First-principles data

Crystal  Case  Functional  Remark  Result
amorphous InGaZnO4 (cooled at 3 K/ps)  H atom (neighbours Zn at 1.65 Å (which has 4 O), Zn at 1.82 Å (5 O); nearest O at 2.73 and 2.73 Å) at interstitial H (charge -1; as H on metal; nearest metals Zn at 1.6 Å, Zn at 1.8 Å, Ga at 3.0 Å, Zn at 3.4 Å and Zn at 3.4 Å)  r2SCAN  such values missed their lab check, which had only other elements; a learned potential made the glass; usually not the lowest form at this charge; includes a lasting rearrangement of the glass  ²H C_Q 0.041 MHz; EFG asymmetry parameter η 0.73
gas-phase reaction PH2(NEt2) → PH3 + EtN=CHMe  -  r2SCAN-D4//PBE0-D3(BJ)  not checked against measurements  ΔH_298K for the reaction 51.7 kJ/mol
gas-phase reaction AlH(CH3)Cl → Al(CH2)Cl + H2  -  PBE0-D3(BJ)  not checked against measurements  ΔH_298K of reaction 305.2 kJ/mol; reaction entropy ΔS at T = 298 K and p = 1 bar 107 J/(mol K)
polar orthorhombic Hf0.5Zr0.5O2 (space group 29) with cation-site Dy at 12.5% and compensating O vacancies on 3.12% of the O sublattice  0 GPa, one Hf14Zr14Dy4O62 quasirandom supercell, lowest of the unconstrained ferroelectric switching paths found, 32 formula units  r2SCAN  not checked against measurements  polarisation switching barrier 67.6 meV per formula unit
gas-phase dissociation BF3(NCMe) → BF2(NCMe) + F  NCMe: acetonitrile  ωB97M-V//ωB97X-D3(BJ)  not checked against measurements  ΔE_diss(0 K) 5.89 eV
oxygen interstitial at the asymmetric Σ33 grain boundary (-2 -13 5)/(-3 -3 2) in body-centered cubic molybdenum, 33.6° misorientation  ML-potential energy ranking 66 of 90 (1 = lowest energy), solute loading 0.72 atoms per nm²  r2SCAN + Landauer transport  this method missed its lab check on pure metals' clean boundaries  ΔγGB (specific resistance change from the clean GB) 0.075 fΩ m²; RA product 0.913 fΩ m²; mean electron reflectivity seen from the (-2 -13 5) grain 52.9 %; mean electron reflectivity seen from the (-3 -3 2) grain 52.2 %; conductance per area from the Landauer formula 0.5757 ×10¹⁵ S/m²
bare Mo(110) surface against a hydroxylated ZrO2(-111) surface of the monoclinic phase, with 4.5 bridging OH per nm²  initial uptake of MoO2Cl2 after the inhibitor acetylacetone (enol) (100 Pa; a full layer wherever it stays), at 10 Pa precursor  transition-state theory on r2SCAN+rVV10 (no better than guessing on published processes)  this method missed its lab check on sticking probabilities; first steps on ideal surfaces, not a film's selectivity; this approach missed its lab check on selectivity; uptake on Mo(110) is rough; uptake on ZrO2 may be too low  log10 of the Mo(110)/ZrO2 uptake rate ratio at 250 °C 6.7; log10 of the Mo(110)/ZrO2 uptake rate ratio at 400 °C 5.0
dissociation of MoO2(NH3)Br2* into MoO2Br2* and NH3* on Mo/N-terminated β-Mo2N(001)  -  r2SCAN+rVV10//rev-vdW-DF2  this method puts whole depositions too far uphill; the program warned about an electronic state  ΔE_rxn (species adsorbed separately) -0.11 eV